First-principles data

Task: estimate the HSE06 on r²SCAN geometries result for an O atom (bonded to 1 Ga and 2 Zn at 1.83 to 1.95 Å) (the higher in coupling of 2 such) in InGaZnO$_{4}$ (amorphous, quench rate = 3 K/ps) (quenched structure 2, no defects) (remark: such values missed their lab check; a learned potential made the glass).
Answer: NQCC C_Q for ¹⁷O 5.01 MHz